DFT results

crystal; space group; case; theory; remark; result
Ta8Sb; I4/mmm, tetragonal; -; HSE; -; ΔEf -0.07 eV atom⁻¹
SiF4; C2/c; -; r²SCAN+D3(BJ); -; ΔEf -3.35 eV atom⁻¹
HfSTe; Aem2, orthorhombic; sheared by +6.75% between the [001] and [010] axes; v2-sregTM; -; calculated bandgap 0.00 eV
TiNi2Pd2Cu3; P4mm; -; PET-OMat-S (machine-learned potential); -; V/N 12.8 Å^3/atom
Cu3CS4; I-42m, tetragonal; -0.5% axial strain in the [001] direction; HISS; -; "strain-induced change in total energy 0.068 meV/atom; uniaxial normal stress (compression negative) -0.379 GPa"
FeIn12; Im-3, cubic; -; r²SCAN; -; magnetic moment per atom 0.21 μB/atom
CdZnO2; P3m1, trigonal; -; HSE; -; calculated Eg^dir 1.290 eV
Ti4PbSn; P-6m2, hexagonal; -; DFT-LDA; -; V/N 17.5 Å^3/atom
Ta2Mo5; C2/m, monoclinic; -; r²SCAN; -; bulk modulus K 254 GPa
RbVBr6; F-43m, cubic; +1.5% axial strain in the [001] direction; r²SCAN; -; calculated Eg^dir 0.439 eV
Ge4RuP4; P1; -; MACE-MPA-0+D3(BJ) (machine-learned potential); without LO-TO splitting; highest-frequency Γ mode without LO–TO splitting 380 1/cm
Cr8Al; I4/mmm, tetragonal; -; GGA-PBEsol; -; "crystallographic density Dx 7.139 g cm⁻³; avg. NN distance rNN 2.404 Å; cell parameter a 8.544 Å; unit-cell parameter c 2.823 Å; avg. 1NN shell distance (Cr site) 2.563 Å"
Hf3PtS8; P-3m1; -; r²SCAN+D3(BJ); -; electron effective mass 0.61 m₀
Hf8Cr; I4/mmm, tetragonal; -; vdW-DF-C09; -; DOS within ~0.2 eV of EF 1.515 states/eV per atom
Al2Se5; C2/m; -; PET-MAD-S 1.6+D3(BJ) (machine-learned potential); -; lowest zone-centre optic mode frequency (negative when imaginary) -65.82 1/cm
Mg3Zn3S5Se; P1; -1.2% uniaxial strain along [100]; GGA-PBEsol; -; "directionally averaged hole effective mass (harmonic mean) 0.594 m₀; strain-induced change in total energy 0.643 meV/atom; uniaxial normal stress (compression negative) -0.746 GPa"